Simulation summary

- ThNiGe₃(111̄) surface (P2/m), no spin: DFT-r2SCAN work function φ 3.76 eV
- Sc₄SiS₂(130) surface (Cmcm): DFT-r2SCAN work function φ 3.43 eV
- Nb₂Si(001) surface (I4/mcm): DFT-r2SCAN work function φ 4.45 eV
- Ho₅S₄(0001) surface (R3̄m): DFT-r2SCAN work function φ 3.80 eV
- double perovskite La₂CoIrO₆(113̄) surface: DFT-r2SCAN work function φ 4.38 eV
- AuSn₅As₄(110) surface (I4/mmm): DFT-r2SCAN work function φ 4.55 eV
- TiGaAl2 (I4/mmm), (112) surface: DFT-r2SCAN work function φ 4.15 eV
- Ru₂Al₃(001) surface (I4/mmm): DFT-r2SCAN work function φ 3.28 eV
- Ca₂FeCrO₅(100) surface (Pnma): r2SCAN+U work function φ 4.64 eV
- LaAgIn₅(112) surface (P4/mmm): r2SCAN+rVV10 work function φ 3.96 eV
- Nb5AlSn2 (I4/mcm), (111) surface: DFT-r2SCAN work function φ 4.11 eV
- Ag₈Cd(001) surface (I4/mmm): DFT-r2SCAN work function φ 4.09 eV